Simulation summary

DFT-r2SCAN run on Be3ZnTe4 (space group P-43m), Ga substituting for Be, 1 in 12 finished: computed widest gap near the Fermi level = 1.348 eV, computed gap between filled and empty levels = 0.034 eV